Simulation summary

[r²SCAN+rVV10] a single Au adatom on bare WC(0001), ending in W: nearest-neighbor W distance at the saddle point of the minimum-barrier hop = 2.63 Å, adatom height at the transition state of the easiest hop, relative to the clean surface's outermost atom = 2.16 Å, net atomic charge from Bader analysis at the saddle of the easiest hop = -0.51 e, magnitude of the adatom's Hirshfeld spin moment at the transition state of the lowest-barrier hop = 0.00 Bohr magnetons